1. SiSbH in Cmc21: HSE06+D3 magnetic moment 0.00 μB/atom
2. Na2Li7As3 in I4/mmm: r²SCAN magnetic moment 0.00 μB/atom
3. NaSnSb in P63mc: r2SCAN+rVV10 magnetic moment 0.00 μB/atom
4. ThCuPO in P4/nmm: r2SCAN+rVV10 magnetic moment 0.00 μB/atom
5. Ra2YNbO6 in Fm-3m: r²SCAN magnetic moment 0.00 μB/atom
6. NaZrSe2 in R-3m: r²SCAN magnetic moment 0.00 μB/atom
7. RaSi in Cmcm: r²SCAN magnetic moment 0.00 μB/atom
8. Ca2H3I in P-3m1: r2SCAN+rVV10 magnetic moment 0.00 μB/atom
9. Zn3Ga in Pm-3m: GGA-PBEsol magnetic moment 0.00 μB/atom
10. KNa2(BF4)3 in C222: r2SCAN+rVV10 magnetic moment 0.00 μB/atom
11. K2Mg2Si2O7 in P-31m: r2SCAN+rVV10 magnetic moment 0.00 μB/atom
12. α-MgCl2 in R-3m: r2SCAN+rVV10 magnetic moment 0.00 μB/atom
13. Th2Cu in I4/mcm: r²SCAN magnetic moment 0.00 μB/atom
14. LiRuGaAl in F-43m: GGA-PBE magnetic moment 0.00 μB/atom
15. Cs2LiVCl6 in Fm-3m: r2SCAN+rVV10 magnetic moment 0.00 μB/atom
16. Sr2AuAs in Fm-3m: HSE magnetic moment 0.00 μB/atom
17. Hf2CH2 in P-3m1: r²SCAN magnetic moment 0.00 μB/atom
18. SrSiS3 in Cmce: r2SCAN+rVV10 magnetic moment 0.00 μB/atom
19. LiSnSe2 in I41/amd: r2SCAN+rVV10 magnetic moment 0.00 μB/atom
20. ZrSeI2 in C2/m: GGA-PBE magnetic moment 0.00 μB/atom
21. BiZnTe in R-3m: r2SCAN+D4 magnetic moment 0.00 μB/atom
22. NaZnP in P4/nmm: optB86b-vdW magnetic moment 0.00 μB/atom
23. Rb3Nb2O6 in I4/mmm: r²SCAN magnetic moment 0.00 μB/atom
24. Li7BeB in P-6m2: r²SCAN magnetic moment 0.00 μB/atom
25. Sr2Cu3O5 in Cmmm: vdW-DF-cx magnetic moment 0.00 μB/atom
26. CaPt2Si2 in I4/mmm: GGA-PBEsol magnetic moment 0.00 μB/atom
27. Ca6SiN2Se in Imm2: HSE magnetic moment 0.00 μB/atom
28. GeO2 in P-3m1: r2SCAN+rVV10 magnetic moment 0.00 μB/atom
29. LiPd4SiI3 in P4/mmm: r2SCAN+rVV10 magnetic moment 0.00 μB/atom
30. SrAg2Bi2 in P4/nmm: GGA-PBE magnetic moment 0.00 μB/atom
31. TcSO6F in P21/c: r2SCAN+rVV10 magnetic moment 0.00 μB/atom
32. LiNbPtCd in F-43m: GGA-PBE magnetic moment 0.00 μB/atom